With vdW-DF-cx, we obtain for ScGe2InTe5 (P3m1) an energy of formation of -0.47 eV/atom.
With DFT-LDA, we obtain for K₂TiWO₆ (P4/mmm) (remark: doubtful: it includes the strain energy of another functional's geometry) an energy of formation of -2.73 eV/atom.
Calculations on Ti₅VO₁₀ (Amm2) with GGA-PBE (remark: doubtful: it includes the strain energy of another functional's geometry) yield an energy of formation of -2.85 eV/atom.
With GGA-PBEsol, we obtain for In₄GaBN₆ (Cm) an energy of formation of -0.23 eV/atom.
Calculations on Sn₃N₄ (P31c) with r²SCAN (remark: doubtful: it includes the strain energy of another functional's geometry) yield an energy of formation of 0.22 eV/atom.
Calculations on BaSrBiCl (P4/mmm) with r²SCAN yield an energy of formation of -1.76 eV/atom.
With DFT-LDA, we obtain for NaMoC₃ (Pm3̄m) an energy of formation of 1.60 eV/atom.
Calculations on MgIn2TiS6 (R3) with AM05 (remark: doubtful: it includes the strain energy of another functional's geometry) yield an energy of formation of -0.88 eV/atom.